ZrSe2S6 (space group No. 12) was studied in r2SCAN+D3(BJ), where its lowest q = 0 optical phonon frequency ν_opt (minus sign if imaginary) equals -108.6 cm^-1. the cesium tin hydride CsSnH (space group No. 40) was studied in r2SCAN meta-GGA, where its lowest q = 0 optical phonon frequency ν_opt (minus sign if imaginary) equals 38.50 cm^-1. Within MACE-MPA-0 (machine-learned potential), the lanthanum cobalt tin silicide La2Co2SnSi (space group No. 99) is found to have a lowest q = 0 optical phonon frequency ν_opt (minus sign if imaginary) of 73.81 cm^-1. Within CHGNet 0.3.0 (machine-learned potential), SnCSi (space group No. 44) ((001) biaxial strain, ε = -1.2%) is found to have a lowest q = 0 optical phonon frequency ν_opt (minus sign if imaginary) of 69.11 cm^-1. Within rVV10, Ti2S2SeTe (space group No. 156) is found to have a lowest q = 0 optical phonon frequency ν_opt (minus sign if imaginary) of 31.12 cm^-1. Within GFN1-xTB (tight binding), In3BP4 (space group No. 38) is found to have a lowest q = 0 optical phonon frequency ν_opt (minus sign if imaginary) of -150.0 cm^-1. the zirconium chloride ZrCl4 (space group No. 121) (at 4 GPa) was studied in r2SCAN+D3(BJ), where its lowest q = 0 optical phonon frequency ν_opt (minus sign if imaginary) equals 87.07 cm^-1. Within PET-OMat-S (machine-learned potential), Hf2W3CN4 (space group No. 156) is found to have a lowest q = 0 optical phonon frequency ν_opt (minus sign if imaginary) of 64.45 cm^-1.